Simulation summary

Task: estimate the r2SCAN+rVV10 result for BiMnO2F (space group Cc).
Answer: density 7.49 g/cm³, energy above competing phases 115 meV/atom and cohesive energy 4.44 eV/atom

Task: estimate the r2SCAN result for Sc₂NbO₅ (space group #1).
Answer: density 4.61 g/cm³, energy above competing phases 89 meV/atom and cohesive energy 6.98 eV/atom

Q: What does r2SCAN+rVV10 give for BiAs (space group #225)?
A: The density is 8.90 g/cm³, the cohesive energy is 2.80 eV/atom and the states at Fermi level is 0.038 per eV per atom.

Task: estimate the r2SCAN result for Y₆ZrO₁₂ (space group #148).
Answer: density 5.17 g/cm³ and cohesive energy 6.98 eV/atom

Task: estimate the r2SCAN result for SrAlSbO₄ (space group #14).
Answer: density 5.03 g/cm³, energy above competing phases 120 meV/atom and cohesive energy 5.31 eV/atom

Q: What does r2SCAN+U give for Mg9V16O25 (space group C2/m)?
A: The density is 4.86 g/cm³ and the energy above competing phases is 11 meV/atom.

Q: What does r2SCAN give for Cu₃ZrO₅ (space group #13)?
A: The density is 6.00 g/cm³, the energy above competing phases is 82 meV/atom and the cohesive energy is 5.19 eV/atom.

Task: estimate the r2SCAN+rVV10 result for BiCu2InTe4 (space group R-3m).
Answer: density 7.86 g/cm³, energy above competing phases 124 meV/atom, cohesive energy 3.07 eV/atom and states at Fermi level 0.40 per eV per atom

Q: What does r2SCAN give for Li₄NbO₅ (space group #2)?
A: The density is 3.59 g/cm³.

Task: estimate the r2SCAN+U result for CaCuGe₂O₆ (space group #15).
Answer: density 4.79 g/cm³ and energy above competing phases 34 meV/atom

Q: What does r2SCAN+rVV10 give for FeVS2 (space group C2/c)?
A: The density is 4.63 g/cm³, the energy above competing phases is 48 meV/atom and the cohesive energy is 4.90 eV/atom.

Q: What does r2SCAN give for BaGaSe2 (space group C2/m)?
A: The density is 4.24 g/cm³ and the cohesive energy is 4.01 eV/atom.

Q: What does r2SCAN+rVV10 give for PdOsS₃ (space group #10)?
A: The density is 7.78 g/cm³, the energy above competing phases is 72 meV/atom, the cohesive energy is 4.89 eV/atom and the states at Fermi level is 0.09 per eV per atom.

Q: What does r2SCAN+rVV10 give for HgMnTe (space group #129)?
A: The density is 7.25 g/cm³, the energy above competing phases is 55 meV/atom and the cohesive energy is 2.56 eV/atom.

Q: What does r2SCAN+rVV10 give for PdAs₂S₄ (space group #14)?
A: The density is 4.25 g/cm³, the energy above competing phases is 41 meV/atom and the cohesive energy is 3.49 eV/atom.

Task: estimate the r2SCAN+rVV10 result for LaAuSe (space group Pnma).
Answer: density 8.86 g/cm³, energy above competing phases 133 meV/atom and cohesive energy 5.09 eV/atom

Q: What does r2SCAN give for PbF2 (space group Fm-3m)?
A: The density is 7.84 g/cm³, the energy above competing phases is -196 meV/atom and the cohesive energy is 4.08 eV/atom.
Experimentally, PbF2 (Fm-3m) has a density of 7.728 g/cm³ (cubic, single crystal). Experimentally, PbF2 (phase not stated) has a cohesive energy of 3.51 eV per atom (heats of formation).

Task: estimate the r2SCAN result for SrV₄Si₂ (space group #65).
Answer: density 4.51 g/cm³, cohesive energy 4.40 eV/atom and states at Fermi level 0.933 per eV per atom

Q: What does r2SCAN give for Ca₂TiF₆ (space group #2)?
A: The density is 3.42 g/cm³, the energy above competing phases is 50 meV/atom and the cohesive energy is 5.44 eV/atom.

Q: What does r2SCAN+U give for BaCr₂ReO₆ (space group #182)?
A: The density is 5.98 g/cm³ and the energy above competing phases is 95 meV/atom.

Q: What does r2SCAN+rVV10 give for HfTiSbSe₆ (space group #11)?
A: The density is 5.88 g/cm³, the energy above competing phases is 39 meV/atom, the cohesive energy is 4.40 eV/atom and the states at Fermi level is 0.18 per eV per atom.

Q: What does r2SCAN+rVV10 give for SiO2 (space group P3121)?
A: The density is 2.71 g/cm³ and the cohesive energy is 6.56 eV/atom.
Experiment gives it a density of 2.65 g/cm³ (α-quartz (low quartz)) and a cohesive energy of 1857 kJ/mol (α-quartz, 298 K, atomisation enthalpy at 25 °C).

Task: estimate the r2SCAN result for Co₂In₂Si₃ (space group #166).
Answer: density 6.39 g/cm³, energy above competing phases 171 meV/atom, cohesive energy 4.17 eV/atom and states at Fermi level 0.39 per eV per atom

Q: What does r2SCAN+U give for CsFeMoO₅ (space group #62)?
A: The density is 3.56 g/cm³ and the energy above competing phases is 48 meV/atom.

Task: estimate the r2SCAN result for Li₄SeO₅ (space group #87).
Answer: density 3.67 g/cm³, energy above competing phases 81 meV/atom and cohesive energy 3.95 eV/atom

Task: estimate the r2SCAN+U+rVV10 result for MnO (space group #129).
Answer: density 5.00 g/cm³
When MnO (manganosite, cubic, Fm-3m) is measured, the density is 5.37 g/cm³.

Task: estimate the r2SCAN result for Sr₂Fe₃O₆Te (space group #139).
Answer: density 3.99 g/cm³, energy above competing phases 20 meV/atom and cohesive energy 5.11 eV/atom

Task: estimate the r2SCAN result for Ca₂TaTe₄ (space group #2).
Answer: density 5.71 g/cm³, energy above competing phases 75 meV/atom, cohesive energy 4.24 eV/atom and states at Fermi level 0.19 per eV per atom

Q: What does r2SCAN+rVV10 give for Cu₂Hg₂SnSe₅ (space group #5)?
A: The density is 6.89 g/cm³, the energy above competing phases is 14 meV/atom, the cohesive energy is 2.97 eV/atom and the states at Fermi level is 0.01 per eV per atom.

Q: What does r2SCAN+U+rVV10 give for CuCoGeO₄ (space group #74)?
A: The density is 5.99 g/cm³ and the energy above competing phases is 29 meV/atom.

Task: estimate the r2SCAN+rVV10 result for HfWO₅ (space group #129).
Answer: density 7.16 g/cm³, energy above competing phases 123 meV/atom and cohesive energy 7.06 eV/atom

Q: What does r2SCAN give for BaBiSnF₇ (space group #148)?
A: The density is 5.80 g/cm³, the energy above competing phases is 37 meV/atom and the cohesive energy is 4.39 eV/atom.